Computed values

When a surface Cu atom (bonded to 9 Cu, and to Ru of the adsorbate; level with the adsorbate-free surface's top heavy atom) beside reacted tricarbonyl(1,3-cyclohexadiene)ruthenium (split into C8H8O2Ru (on Cu) and CO (on Cu)) on clean Cu(111) surface (coverage 1.14 per nm²) is calculated with RPBE ΔSCF on r²SCAN+rVV10 geometries (remark: its lab check passed, but had no case like this; other products may be lower), the Cu 2p3/2 binding energy (referenced to the Fermi level, calibrated to one measured line) is 932.64 eV and the copper 2p3/2 core-electron binding energy shift (ΔCEBE) from the same level in the substrate is -0.17 eV.